First-principles data

Q: What does HSE06 hybrid DFT give for KLi2LaAs2 (space group C2/m)?
A: The calculated band gap is 1.45 eV.

Q: What does r2SCAN meta-GGA give for ordered GaP0.875As0.125 (space group F-43m)?
A: The length of lattice vector a is 10.96 Å, the mass density is 4.291 g/cm3 and the average nearest-neighbor distance ⟨dNN⟩ is 2.365 Å.

Q: What does DFT-LDA give for Al3BN2P2 (space group P-4m2) ((001)-plane biaxial strain: +1.6%)?
A: The strain energy Es is 4.591 meV atom⁻¹ and the direction-averaged in-plane stress σip (positive for tension) is 3.611 GPa.

Q: What does M06-SX give for Mo3Cr (space group Pm-3n)?
A: The calculated band gap is 0.00 eV.

Task: estimate the DFT (PBEsol) result for SrPtAl (space group P-62m).
Answer: elastic tensor component C33 144.7 GPa, elastic tensor component C44 44.76 GPa, ν_VRH 0.334, polycrystalline longitudinal sound velocity 3.842 km/s, polycrystalline transverse sound velocity 1.920 km/s and Debye temperature from elastic wave velocities 231.8 K

Q: What does AM05 give for Ag3Al5 (space group Amm2)?
A: The volume is 16.2 A^3/atom.

Task: estimate the CHGNet 0.3.0 (machine-learned potential) result for Ga4NP2As (space group R3m) (at p = 6 GPa) (remark: without LO-TO splitting).
Answer: ω_max(Γ) 398 cm^-1

Q: What does DFT-LDA give for ordered Al0.8Ga0.2N (space group Immm)?
A: The orientationally averaged effective hole mass (harmonic average) is 0.676 m₀.